r2SCAN+rVV10 gives glassy Al₀.₅₈Hf₀.₂₇Si₀.₁₅O₀.₆₈N₀.₆₈ (remark: a learned potential made the glass) a mean Z*_Al of 2.79 e, a mean Z*_Hf of 4.51 e, a mean Z*_N of -2.63 e, a mean Z*_O of -2.22 e and a mean Z*_Si of 3.21 e. r2SCAN+rVV10 gives amorphous Al61Mg17B14Si8 oxide (remark: a learned potential made the glass) a mean Z*_Al of 2.71 e, a mean Z*_B of 2.13 e, a mean Z*_Mg of 2.07 e, a mean Z*_O of -1.76 e and a mean Z*_Si of 3.06 e. r2SCAN+rVV10 gives glassy As₅₀Ge₂₀Se₃₀ (remark: a learned potential made the glass) a mean Z*_As of 0.12 e, a mean Z*_Ge of 2.01 e and a mean Z*_Se of -1.56 e. r2SCAN+rVV10 gives glassy HfO₂-ZrO₂-SiO₂ (31 mol% ZrO₂ and 19 mol% SiO₂, balance HfO₂) (remark: a learned potential made the glass) a mean Z*_Hf of 4.98 e, a mean Z*_O of -2.36 e, a mean Z*_Si of 3.63 e and a mean Z*_Zr of 5.06 e. r2SCAN+rVV10 predicts that glassy Al₀.₇Si₀.₃O₁.₁N₀.₃₇ (remark: a learned potential made the glass) has a mean Z*_Al of 2.76 e, a mean Z*_N of -2.18 e, a mean Z*_O of -1.88 e and a mean Z*_Si of 3.13 e. r2SCAN+rVV10 predicts that amorphous Ge30Te26S24Se20 (remark: a learned potential made the glass) has a mean Z*_Ge of 2.43 e, a mean Z*_S of -1.67 e, a mean Z*_Se of -1.35 e and a mean Z*_Te of -0.25 e. r2SCAN+rVV10 predicts that amorphous As24Sb7Se69 (remark: a learned potential made the glass) has a mean Z*_As of 1.86 e, a mean Z*_Sb of 2.75 e and a mean Z*_Se of -0.93 e. r2SCAN+rVV10 predicts that glassy Al₂O₃-SiO₂-Y₂O₃ (molar ratio 34.6:46.2:19.2) (remark: a learned potential made the glass) has a mean Z*_Al of 2.76 e, a mean Z*_O of -1.87 e, a mean Z*_Si of 3.13 e and a mean Z*_Y of 3.61 e. r2SCAN+rVV10 predicts that glassy Si₀.₇₈Al₀.₂₂O₀.₃₃N₁.₀₄ (remark: a learned potential made the glass) has a mean Z*_Al of 2.79 e, a mean Z*_N of -2.38 e, a mean Z*_O of -2.04 e and a mean Z*_Si of 3.25 e. r2SCAN+rVV10 predicts that amorphous Hf68Si32 oxynitride with 22% N (remark: a learned potential made the glass) has a mean Z*_Hf of 4.76 e, a mean Z*_N of -2.78 e, a mean Z*_O of -2.31 e and a mean Z*_Si of 3.47 e. r2SCAN+rVV10 gives glassy SnO₂-ZnO-Ga₂O₃-Al₂O₃ (molar ratio 64.4:22.6:7.9:5.1) (remark: a learned potential made the glass) a mean Z*_Al of 2.96 e, a mean Z*_Ga of 2.95 e, a mean Z*_O of -2.03 e, a mean Z*_Sn of 4.03 e and a mean Z*_Zn of 2.19 e. r2SCAN+rVV10 gives glassy La₂O₃-doped Nb₂O₅ (8 mol% La₂O₃) (remark: a learned potential made the glass) a mean Z*_La of 4.85 e, a mean Z*_Nb of 6.15 e and a mean Z*_O of -2.50 e. r2SCAN+rVV10 predicts that glassy Nb₂O₅-TiO₂ (molar ratio 46:54) (remark: a learned potential made the glass) has a mean Z*_Nb of 6.37 e, a mean Z*_O of -2.61 e and a mean Z*_Ti of 5.45 e. r2SCAN+rVV10 predicts that glassy TiO₂-Nb₂O₅ (molar ratio 82.4:17.6) (remark: a learned potential made the glass) has a mean Z*_Nb of 6.39 e, a mean Z*_O of -2.61 e and a mean Z*_Ti of 5.34 e. r2SCAN+rVV10 predicts that amorphous Ge22Sb20Te33Se25 (remark: a learned potential made the glass) has a mean Z*_Ge of 2.28 e, a mean Z*_Sb of 3.22 e, a mean Z*_Se of -2.22 e and a mean Z*_Te of -1.81 e. r2SCAN+rVV10 gives amorphous Si57Hf29Pb14 oxide (remark: a learned potential made the glass) a mean Z*_Hf of 4.53 e, a mean Z*_O of -1.95 e, a mean Z*_Pb of 2.86 e and a mean Z*_Si of 3.39 e. r2SCAN+rVV10 predicts that glassy Al₀.₈₂Si₀.₁₈O₀.₆₄N₀.₆₄ (remark: a learned potential made the glass) has a mean Z*_Al of 2.72 e, a mean Z*_N of -2.34 e, a mean Z*_O of -2.03 e and a mean Z*_Si of 3.07 e. r2SCAN+rVV10 gives amorphous B37H30N25C8 at 2.038 g/cm³ (remark: a learned potential made the glass) a mean Z*_B of 1.63 e, a mean Z*_C of -1.17 e, a mean Z*_H of -0.02 e and a mean Z*_N of -2.01 e. r2SCAN+rVV10 predicts that glassy Se₅₂Sb₃₁As₁₂Te₅ (remark: a learned potential made the glass) has a mean Z*_As of 1.30 e, a mean Z*_Sb of 3.08 e, a mean Z*_Se of -1.98 e and a mean Z*_Te of -1.58 e. r2SCAN+rVV10 predicts that glassy Se₄₅As₃₆Ga₁₉ (remark: a learned potential made the glass) has a mean Z*_As of 0.69 e, a mean Z*_Ga of 2.54 e and a mean Z*_Se of -1.64 e. r2SCAN+rVV10 gives amorphous Si56Ti21Ca13B10 oxide (remark: a learned potential made the glass) a mean Z*_B of 2.28 e, a mean Z*_Ca of 2.41 e, a mean Z*_O of -1.80 e, a mean Z*_Si of 3.38 e and a mean Z*_Ti of 4.04 e. r2SCAN+rVV10 gives glassy Ta₂O₅-SiO₂ (molar ratio 53.8:46.2) (remark: a learned potential made the glass) a mean Z*_O of -2.28 e, a mean Z*_Si of 3.92 e and a mean Z*_Ta of 5.99 e. r2SCAN+rVV10 predicts that amorphous Zn63Ga22Si15 oxide (remark: a learned potential made the glass) has a mean Z*_Ga of 2.86 e, a mean Z*_O of -1.92 e, a mean Z*_Si of 3.22 e and a mean Z*_Zn of 2.09 e. r2SCAN+rVV10 gives amorphous Sb43Si20Te37 (remark: a learned potential made the glass) a mean Z*_Sb of 1.11 e, a mean Z*_Si of 0.95 e and a mean Z*_Te of -1.78 e. r2SCAN+rVV10 gives amorphous Sb22Ge12S53Se13 (remark: a learned potential made the glass) a mean Z*_Ge of 2.65 e, a mean Z*_S of -1.56 e, a mean Z*_Sb of 2.97 e and a mean Z*_Se of -1.20 e. r2SCAN+rVV10 predicts that glassy Ta₂O₅-ZrO₂-TiO₂ (molar ratio 47.1:29.4:23.5) (remark: a learned potential made the glass) has a mean Z*_O of -2.54 e, a mean Z*_Ta of 6.19 e, a mean Z*_Ti of 4.98 e and a mean Z*_Zr of 5.53 e. r2SCAN+rVV10 gives amorphous Hf46La39Ta15 oxide (remark: a learned potential made the glass) a mean Z*_Hf of 4.83 e, a mean Z*_La of 4.27 e, a mean Z*_O of -2.52 e and a mean Z*_Ta of 5.64 e. r2SCAN+rVV10 gives glassy TiO₂-Nb₂O₅-Ta₂O₅ (molar ratio 67.5:23.2:9.3) (remark: a learned potential made the glass) a mean Z*_Nb of 6.36 e, a mean Z*_O of -2.61 e, a mean Z*_Ta of 6.89 e and a mean Z*_Ti of 5.24 e. r2SCAN+rVV10 gives glassy Se₃₇Ge₃₅As₂₈ (remark: a learned potential made the glass) a mean Z*_As of -0.07 e, a mean Z*_Ge of 1.91 e and a mean Z*_Se of -1.87 e. r2SCAN+rVV10 gives glassy SiO₂-B₂O₃-ZnO-Al₂O₃ (molar ratio 59.5:13.1:21.4:6) (remark: a learned potential made the glass; the cells have voids) a mean Z*_Al of 2.71 e, a mean Z*_B of 2.22 e, a mean Z*_O of -1.63 e, a mean Z*_Si of 3.18 e and a mean Z*_Zn of 1.97 e. r2SCAN+rVV10 predicts that amorphous Zr72Zn28 oxide (remark: a learned potential made the glass) has a mean Z*_O of -2.49 e, a mean Z*_Zn of 2.23 e and a mean Z*_Zr of 5.08 e. r2SCAN+rVV10 gives glassy SiO₂-MgO-Al₂O₃-ZrO₂ (molar ratio 50.3:24:9.3:16.4) (remark: a learned potential made the glass) a mean Z*_Al of 2.74 e, a mean Z*_Mg of 2.09 e, a mean Z*_O of -1.83 e, a mean Z*_Si of 3.23 e and a mean Z*_Zr of 4.54 e.